Calculated properties

crystal, method, remark, result
glassy Ge–S (18 at.% Ge and 82 at.% S), r²SCAN with HSE06's shift, "a learned potential made the glass; this method failed a lab check: Tauc gap, between like materials", calculated Tauc band gap 2.39 eV
glassy SiInZnWOx (Si:In:Zn:W = 30:25:25:20), r²SCAN with HSE06's shift, a learned potential made the glass, calculated Tauc band gap 4.06 eV; n (λ = 633 nm) 1.859